{"compound": "La₃MgGa₂", "space_group": "#123", "method": "DFT-r2SCAN", "mean Bader basin volume (La) [Å³]": 26.9, "mean Bader basin volume (Mg) [Å³]": 28.8, "mean Bader basin volume (Ga) [Å³]": 30.4}
{"compound": "Cu₂ICl", "space_group": "#122", "method": "DFT-r2SCAN", "mean Bader basin volume (Cu) [Å³]": 15.6, "mean Bader basin volume (I) [Å³]": 36.5, "mean Bader basin volume (Cl) [Å³]": 24.6}
{"compound": "La₂Pt₅Ga₃", "space_group": "#72", "method": "DFT-r2SCAN", "mean Bader basin volume (La) [Å³]": 20.9, "mean Bader basin volume (Pt) [Å³]": 22.5, "mean Bader basin volume (Ga) [Å³]": 13.7}
{"compound": "Ti₂Ir₃Pt₃", "space_group": "#47", "method": "DFT-r2SCAN", "mean Bader basin volume (Ti) [Å³]": 8.5, "mean Bader basin volume (Ir) [Å³]": 16.6, "mean Bader basin volume (Pt) [Å³]": 16.7}
{"compound": "C7H12N4O5", "space_group": "P21", "method": "r²SCAN+rVV10", "mean Bader basin volume (C) [Å³]": 6.4, "mean Bader basin volume (H) [Å³]": 4.7, "mean Bader basin volume (O) [Å³]": 15.3, "mean Bader basin volume (N) [Å³]": 13.5}
{"compound": "C₂₀H₁₀O₄", "space_group": "#2", "method": "r²SCAN+rVV10", "mean Bader basin volume (C) [Å³]": 9.8, "mean Bader basin volume (H) [Å³]": 6.5, "mean Bader basin volume (O) [Å³]": 16.7}
{"compound": "Rb₂AgBiF₆", "space_group": "#14", "method": "DFT-r2SCAN", "mean Bader basin volume (Rb) [Å³]": 26.5, "mean Bader basin volume (Ag) [Å³]": 20.0, "mean Bader basin volume (Bi) [Å³]": 17.3, "mean Bader basin volume (F) [Å³]": 17.1}
{"compound": "Zn₃Cr₃O₈", "space_group": "#166", "method": "r²SCAN+U", "mean Bader basin volume (Zn) [Å³]": 9.9, "mean Bader basin volume (Cr) [Å³]": 7.3, "mean Bader basin volume (O) [Å³]": 11.7}
{"compound": "LaCoGa", "space_group": "#14", "method": "DFT-r2SCAN", "mean Bader basin volume (La) [Å³]": 23.3, "mean Bader basin volume (Co) [Å³]": 17.2, "mean Bader basin volume (Ga) [Å³]": 21.6}
{"compound": "Zr₅Al₂Sn", "space_group": "#140", "method": "DFT-r2SCAN", "mean Bader basin volume (Zr) [Å³]": 18.9, "mean Bader basin volume (Al) [Å³]": 22.9, "mean Bader basin volume (Sn) [Å³]": 31.1}
{"compound": "LaMgGa₆", "space_group": "#25", "method": "DFT-r2SCAN", "mean Bader basin volume (La) [Å³]": 23.1, "mean Bader basin volume (Mg) [Å³]": 6.8, "mean Bader basin volume (Ga) [Å³]": 21.7}
{"compound": "La₅Ru₂In", "space_group": "#140", "method": "DFT-r2SCAN", "mean Bader basin volume (La) [Å³]": 26.8, "mean Bader basin volume (Ru) [Å³]": 28.0, "mean Bader basin volume (In) [Å³]": 43.7}
{"compound": "Ti₆C₅O", "space_group": "#12", "method": "DFT-r2SCAN", "mean Bader basin volume (Ti) [Å³]": 7.8, "mean Bader basin volume (C) [Å³]": 12.6, "mean Bader basin volume (O) [Å³]": 10.8}
{"compound": "RhCuAg", "space_group": "#129", "method": "DFT-r2SCAN", "mean Bader basin volume (Rh) [Å³]": 14.6, "mean Bader basin volume (Cu) [Å³]": 11.7, "mean Bader basin volume (Ag) [Å³]": 16.3}
{"compound": "Mg₂Ir₃Al₉", "space_group": "#63", "method": "DFT-r2SCAN", "mean Bader basin volume (Mg) [Å³]": 6.3, "mean Bader basin volume (Ir) [Å³]": 41.7, "mean Bader basin volume (Al) [Å³]": 9.7}
{"compound": "FeTe₃O₇Cl", "space_group": "#14", "method": "r²SCAN+U+rVV10", "mean Bader basin volume (Fe) [Å³]": 8.7, "mean Bader basin volume (Te) [Å³]": 18.3, "mean Bader basin volume (Cl) [Å³]": 30.6, "mean Bader basin volume (O) [Å³]": 15.0}